Calculated properties

When a vacancy–Ge defect pair (VSi–GeSi) in 4H-SiC in P6$_{3}$mc (on the hexagonal site of Si and the hexagonal site of Si, net spin 3 μB at charge -1 and 2 μB at charge -2, in a metastable form at charge -2) is calculated with DD-r²SCAN (remark: the spin is unsure; the pair isn't bound at some charges; such barriers missed their lab check, and real ones can be far lower), the Marcus capture barrier (electron capture at charge -1) is 0.14 eV. We ran HISS on substitutional Au on the Ga site (AuGa) in β-Ga$_{2}$O$_{3}$ in C2/m (on the Ga site with 6 O neighbours at a mean 2.00 Å, net spin 1 μB at charge -1 and 0 μB at charge -2) (remark: it has rearranged away from the named sites; one vibration describes it poorly; the host also self-traps holes; such barriers missed their lab check, and real ones can be far lower) and found that its Marcus capture barrier (hole capture at charge -2) is 0.78 eV.